First-principles data

## monoclinic InGa2AlP4 [Cm, #8], -2% (010) biaxial strain
PET-MAD-S 1.6 (machine-learned potential) results
elastic strain energy: 8.915 meV per atom
mean in-plane stress (negative in compression): -3.363 GPa